Computed values

lead tin oxide Pb3SnO [Pm-3m, No. 221] by optB88-vdW → formation energy -0.41 eV atom⁻¹
NiFe2 intermetallic [C2/m, No. 12] by PBEsol → formation energy 0.05 eV atom⁻¹
hafnium niobium silicide HfNb2Si6 [C222, No. 21] by r2SCAN → formation energy -0.51 eV atom⁻¹
lanthanum nickel phosphide LaNi2P2 [I4/mmm, No. 139] by r2SCAN (remark: doubtful: it includes the strain energy of another functional's geometry) → formation energy -1.05 eV atom⁻¹
In2PSb [P-4m2, No. 115] by PBEsol+D3(BJ)-ATM → formation energy -0.03 eV atom⁻¹
ruthenium zirconium titanium nitride RuZrTiN3 [P3m1, No. 156] by PBEsol → formation energy -1.15 eV atom⁻¹
Pd4SiGe3 [R3, No. 146] by PET-OMat-S (machine-learned potential) → formation energy -0.36 eV atom⁻¹
Li2SnBr4Cl2 [I4/mmm, No. 139] by PBEsol → formation energy -1.05 eV atom⁻¹
Ti2CoCu [P4/mmm] by SevenNet-0 (machine-learned potential) → formation energy -0.26 eV atom⁻¹
VTi3Si3Ge [Pm, No. 6] by PBEsol → formation energy -0.52 eV atom⁻¹
cristobalite-type AlPO4 [I-4] by MS2 (remark: doubtful: it includes the strain energy of another functional's geometry) → formation energy -2.60 eV atom⁻¹; vs experiment: AlPO4 (berlinite, P3121): formation enthalpy = -1733.4 kJ/mol, or -2.9942 eV/atom (298.15 K)
ReMnAl2Sn2 [P-4m2] by PET-OMat-S (machine-learned potential) → formation energy -0.02 eV atom⁻¹
ZrSi2-type TiGe2 by PET-MAD-S 1.6 (machine-learned potential) → formation energy -0.41 eV atom⁻¹
Zr2Ti3N5 [Immm] by PBEsol → formation energy -1.91 eV atom⁻¹
zirconium titanium molybdenum silicide ZrTiMo2Si4 [Pmm2, No. 25] by AM05 (remark: doubtful: it includes the strain energy of another functional's geometry) → formation energy -0.41 eV atom⁻¹
platinum palladium nickel silicide Pt2PdNiSi4 [Pm, No. 6] by PBEsol (remark: doubtful: it includes the strain energy of another functional's geometry) → formation energy -0.67 eV atom⁻¹
Zr3Ge3N8 [R3, No. 146] by PET-OMat-S (machine-learned potential) → formation energy -0.66 eV atom⁻¹
Mn3Tl2Te6O18 [P-1] by PBE+U → formation energy -1.54 eV atom⁻¹
magnesium tin oxide Mg3SnO4 [Cmmm, No. 65] by PBE+D3(BJ) → formation energy -2.22 eV atom⁻¹
Sn3Si2Ge5 [R3m] by MACE-MPA-0 (machine-learned potential) → formation energy 0.07 eV atom⁻¹
lead tin hafnium oxide Pb2SnHfO6 [R3m, No. 160] by PBE → formation energy -2.00 eV atom⁻¹
lithium bismuth oxide LiBiO3 [R-3, No. 148] by PBEsol (remark: doubtful: it includes the strain energy of another functional's geometry) → formation energy -1.25 eV atom⁻¹
WCo intermetallic [R-3m, No. 166] by r2SCAN (remark: doubtful: it includes the strain energy of another functional's geometry) → formation energy 0.42 eV atom⁻¹
Sb3As5O12 [P1, No. 1] by PBE+D3(BJ) → formation energy -1.26 eV atom⁻¹